Simulation summary

α-quartz silicon dioxide in P3_221, #154, Ir substituting for Si, total spin moment of 1 μB in the +2 charge state and 0 μB in the +1 charge state / DD-r²SCAN (remark: such values missed their lab check) / emission width at 0 K (electron capture at charge +2) 0.56 eV
surface reaction MoCl4(ads) + Al(ads) → MoCl3(ads) + AlCl(ads) on Mo(321) / rev-vdW-DF2 (remark: the barrier may be too low, as DFT didn't follow the whole path; a reactant or product has no intact minimum) / Mo-Cl distance in the transition state (breaking bond) 2.90 Å / Cl-Al distance in the transition state (forming bond) 2.50 Å / magnitude of the transition state's imaginary frequency (rigid slab) 93 cm-1 / net Bader charge on the adsorbate in the transition state -1.00 e / zero-point correction to the forward barrier -0.01 eV
amorphous HfO2 with 6.7 OH per nm², surface O atom (bonded to 2 H and Hf; donating an H bond to Cl, donating an H bond to O; 0.1 Å below the adsorbate-free surface's top heavy atom) beside intact adsorbed ZrCl4, coverage 0.84 per nm² / r²SCAN on r²SCAN+rVV10 geometries (remark: one small patch, and a learned potential made the glass; a bond of the surface opens) / Bader charge of O (ground state) -1.33 e / Bader charge of O (with the core hole, counting its charge) -0.83 e
single Rh adatom on the Rh_0.75Zr_0.25 surface alloy on Rh(111) (alloyed in the top layer only) / transition-state theory on PBEsol (remark: not checked against measurements; the added element's arrangement is assumed) / rate per path of hopping in the easiest direction (25 °C) 160000 s⁻¹ / rate per path of hopping in the easiest direction (100 °C) 4.4e+06 s⁻¹ / rate per path of hopping in the easiest direction (250 °C) 1.8e+08 s⁻¹ / rate per path of hopping in the easiest direction (400 °C) 1.4e+09 s⁻¹
amorphous InGaZnO4 generated with a cooling rate of 3 K/ps, O atom (bonded to 1 In, 1 Ga and 1 Zn at 1.83 to 2.15 Å), sample 7, generated by quenching, no defect introduced / HSE06 on r²SCAN geometries (remark: such values missed their lab check; a learned potential made the glass) / quadrupole coupling C_Q of ¹⁷O 4.41 MHz
hydroxylated monoclinic ZrO2(-111), with 4.5 bridging OH per nm², MoO2Cl2 adsorbed on a full inhibitor layer of acetylacetone (enol) (bound by Hacac + OH* → C5H7O2* + H2O; 3.0 per nm²), 1.33 nm² cell, gas at 10 Pa / transition-state theory on optB88-vdW//r²SCAN+rVV10 (remark: not checked against measurements; with estimated vibrations) / log10 of the equilibrium fractional coverage by the intact molecule, ignoring reactions (400 °C) -9.1
disilicon dinitride oxide (Si2N2O) in Cmc2_1, #36, O-on-N antisite, charge 0, spin 1/2, about C1 symmetry, nucleus: Si with 1 O at 1.62 Å and 2 N at 1.75 Å, with the most spin / DD-PBE0 on HSE06 geometries (remark: this charge is never the stable one; the isotropic part lacks core polarization) / isotropic ²⁹Si hyperfine coupling a -992 MHz / axial ²⁹Si hyperfine coupling b (A∥ = a + 2b) -60.9 MHz
Ge(100)-(2×1)-H phase with all dimers doubly occupied as H–Ge–Ge–H, band of the umbrella of CH3 bonded to Si (3 modes per cell) at the reacting site after the step Ge-H* + SiMe3(NMe2) → Ge-SiMe3* + HNMe2, cell area 1.3 nm² / PBEsol (remark: the product may have lower forms) / harmonic wavenumber (intensity-weighted mean) 1201 cm-1
elementary step CCHOH* + * → CHC* + OH* on Ru(0001) / RPBE//rev-vdW-DF2 (remark: not checked against measurements) / reaction energy (each species adsorbed separately) -0.22 eV
alpha-aluminum oxide in R-3c, #167, F substituting for O neighboring N substituting for O, q = 0, point group C1 / RPBE at r²SCAN's lattice / mean distance from N to 4 Al neighbours (for the defect's N) 1.859 Å / mean distance from F to 2 Al neighbours (for the defect's F) 1.898 Å
monoclinic (P21/c) ZrO2 with Al on 12.5% of the cation sites and W on 6.25% of the cation sites, stress-free, one quasi-random Zr26Al4W2O64 cell / LDA (remark: not checked against measurements) / mean optical permittivity 5.24
P42/nmc-phase HfO2 whose cation sites are 6.25% Sc and whose O sites are 1.56% vacant, the vacancies compensating the dopant, in-plane cell vectors of the polar phase's (001) plane scaled by 0% biaxial strain, own orientation of lowest energy, one special quasi-random Hf30Sc2O63 cell / r²SCAN+rVV10 (remark: this method missed its lab check; the tetragonal cell is distorted, and is tetragonal only on average) / mean static permittivity (at fixed strain) 28.1 / static permittivity normal to the film (at fixed strain, with its fourfold axis in the film's plane) 32.7 / lowest principal static permittivity (at fixed strain) 18.9 / middle principal static permittivity (at fixed strain) 32.1 / highest principal static permittivity (at fixed strain) 33.2
second transition state in the aqueous cleavage of the Si-H bond of Si-H at a corner of a ten-atom cage cut from silicon and capped with H, as on a (111) face (a cluster model of silicon) by F⁻, 3 further explicit waters, etchant at 1 mol/L, associative path; at this point: Si-H breaks / ωB97M-V/SMD//B3LYP-D4 / Si-H Wiberg bond order (bond to the leaving group) 0.08 / intrinsic atomic orbital charge on the central Si 0.57 e / intrinsic atomic orbital charge on the leaving H -0.46 e
HfZrO4 in Pc, N on O's site next to a vacancy of O, polar orthorhombic phase, Hf and Zr in alternate (001) planes, charge 0, spin 1/2, on the O site with 1 Hf and 2 Zr at a mean 2.11 Å and the O site with 2 Hf and 2 Zr at a mean 2.19 Å, about C1 symmetry / r²SCAN on HSE06 geometries / net spin on all the Hf atoms 0.19 electrons / net spin on all the N atoms 0.06 electrons / net spin on all the O atoms 0.29 electrons / net spin on all the Zr atoms 0.46 electrons
the Si vacancy on Si/Ti-terminated FeB-type TiSi(001), ideal cut, lowest-energy termination / RPBE + transition-state theory with r²SCAN vibrations (remark: the same calculation in r2SCAN missed its lab check on pure metals' adatoms; uses lower magnetic states in which it wasn't relaxed; this ideal face wouldn't be stable in equilibrium) / log10 of the defect's own diffusion coefficient in cm²/s at 300 °C (along [010]) -19.0 / log10 of the surface mass-transport diffusivity δD in cm³/s at 100 °C (along [010], stoichiometric crystal) -54.4 / log10 of the surface mass-transport diffusivity δD in cm³/s at 300 °C (along [010], stoichiometric crystal) -38.3 / log10 of the surface mass-transport diffusivity δD in cm³/s at 400 °C (along [010], stoichiometric crystal) -33.9
amorphous oxide with a metal composition of In:Ga:Zn = 4:2:3, Ga atom (neighbours O at 1.81, 1.87 and 1.93 Å; H at 1.56 Å; nearest metal Zn at 2.87 Å; 1.56 Å from the defect) at an O vacancy holding one H (charge +1; as H on metal; the missing O was bonded to 1 In, 1 Ga and 1 Zn; nearest metals Ga at 1.9 Å, Zn at 2.3 Å, In at 2.6 Å, Zn at 3.0 Å and In at 3.5 Å) / r2SCAN (remark: not checked against measurements; a learned potential made the glass; without the cell's charged background, about 0.2 eV higher per unit of positive charge; with the core hole its sign may differ) / initial-state Ga 1s binding-energy shift (relative to its element's mean in the defect-free film) 0.33 eV / initial-state Ga 1s binding-energy shift (relative to the same atom without the defect) 0.33 eV
titanium disilicide (TiSi2) in Fddd, #70, Al substituting for Si / r2SCAN (remark: not checked against measurements) / solution energy (against bulk Al and bulk Si) 0.35 eV
H on O's site in a stack of amorphous Al2O3 between Mo(110) electrodes with 6.2 more O per nm², 1.0 Å from the electrode's outer plane at interface 1, at a site bonded to 1 Al + 3 Mo, 8.9×10¹³ per cm² / r2SCAN (remark: one site in one model) / number of Bader electrons that the electrode gains from the defect 0.63 / length of the H atom's shortest bond, to Mo 1.89 Å / Bader charge of the H atom -0.49 e
the gas-phase protolysis TaBr5 + N2H4 → Ta(NH2NH)Br4 + HBr / ωB97X-D3(BJ) / Ta-Br distance (reacting bond in the first reactant) 2.46 Å / Ta-Br Mayer bond order (reacting bond in the first reactant) 1.15 / Hirshfeld charge on the Ta in the first reactant 0.48 e / H-N distance (reacting bond in the second reactant) 1.02 Å / H-N Mayer bond order (reacting bond in the second reactant) 0.99
surface reaction COOH(a) → CO(a) + OH(a) over Si-terminated PtSi(011) (axes b < a < c) / RPBE//rev-vdW-DF2 / activation barrier from the adsorbed reactant 0.71 eV
amorphous ternary oxide containing gallium and zinc in a mole ratio of 5 to 1, O atom (bonded to 3 Ga; to 2 Ga and 1 Zn without the defect; 3.54 Å from the defect) at interstitial H (charge +1; as a hydroxyl; nearest metals Ga at 2.3 Å, Ga at 2.4 Å, Ga at 2.5 Å, Ga at 2.5 Å and Ga at 3.1 Å) / r2SCAN (remark: not checked against measurements; a learned potential made the glass; without the cell's charged background, about 0.2 eV higher per unit of positive charge; with the core hole its sign may differ) / initial-state O 1s binding-energy shift (relative to its element's mean in the defect-free film) 0.42 eV / initial-state O 1s binding-energy shift (relative to the same atom without the defect) 0.38 eV
bare Pt(111), one impact of a neutral 6.8 eV Xe atom, incident at 30° from the normal, on a line that passes 0.92 Å from Pt at the top and 1.86 Å from Pt at the top, slab at 0 K, depths below the host's highest atom, negative above it / r²SCAN molecular dynamics (remark: one trajectory, not a mean) / depth of the projectile (at 119.8 fs) -1.64 Å / depth of the projectile (at 161.8 fs) -2.00 Å / depth of the projectile (at 197.8 fs) -2.54 Å / depth of the projectile (at 233.8 fs) -3.11 Å / depth of the projectile (at 269.8 fs) -3.69 Å / depth of the projectile (at 305.8 fs) -4.25 Å
CsCl-type RuAl(110) / 6 atomic planes of rock-salt TiN(001) / CsCl-type RuAl(110) junction, stack listed bottom to top, 7:10:7 surface unit cells, maximum strain 0.9%, twist between close-packed rows of successive crystals 9° then 9° / r2SCAN (remark: an idealized interface) / net Bader charge per area of the lower RuAl -1.5 e/nm² / net Bader charge per area of the TiN 2.9 e/nm² / net Bader charge per area of the upper RuAl -1.5 e/nm²
dissociative ionization of gaseous ClF5 into ClF4 + F⁺ + 2 e⁻ by electron impact / PBE0-D3(BJ)//ωB97X-D3(BJ) (remark: not checked against measurements) / thermochemical threshold energy at 0 K 19.05 eV